Computed values

When CoPt2HfSi4 (Pm) is calculated with PET-OMat-S (machine-learned potential), the incompressibility is 150 GPa. We ran PET-OMat-S (machine-learned potential) on Ti2V2Si3Ge (Pm) and found that its incompressibility is 149 GPa.